Calculated properties

palladium tin selenide PdSnSe2 (space group Pmn21, no. 31)
functional: r2SCAN
avg. Bader vol. (Pd): 18.3 Å3
avg. Bader vol. (Sn): 20.2 Å3
avg. Bader vol. (Se): 24.9 Å3

Mg4CuAg3 (space group P4/mmm)
functional: r2SCAN
wavelength of the reflectance dip: 670 nm
minimum reflectance of the dip: 67 %

ordered Mn2Se2.5S0.5 (space group C2/m, no. 12)
functional: r2SCAN
product of resistivity and electron mean free path along the least favourable axis: 48.0 ×10⁻¹⁶ Ω m²
spin polarisation of the current: 100 %

Ba3InPu2O9 (space group P-3m1)
functional: r2SCAN
plutonium site moment: 3.14 μB

barium gold arsenide BaAu2As4 (space group Fddd, no. 70)
functional: r2SCAN+rVV10
electron DOS effective mass: 0.42 m₀
Nc at room temperature: 6.8e+18 cm^-3
energy offset of the second conduction band from the first: 0.08 eV
valence-band hole effective mass: 0.27 m₀
hole DOS effective mass: 1.7 m₀
effective density of states in the valence band at room temperature: 5.6e+19 cm^-3

Zn-Al compound Zn5Al2 (space group P4/mbm, no. 127)
functional: r2SCAN
Zn 3d electron count per atom (filled states): 10
barycentre of the filled part of the Zn 3d band referenced to the Fermi energy: -7.94 eV
Al 3p electron count per atom (filled states): 3.1
barycentre of the filled part of the Al 3p band referenced to the Fermi energy: -4.31 eV

Ag2Au5Zn (space group I4/mmm)
functional: r2SCAN
average interband ε₂ between 800 and 2500 nm: 30

Mg-Pt-Cu compound Mg8Pt2Cu (space group C2/m, no. 12)
functional: r2SCAN
avg. Bader vol. (Mg): 7.4 Å3
avg. Bader vol. (Pt): 49.8 Å3
avg. Bader vol. (Cu): 44.7 Å3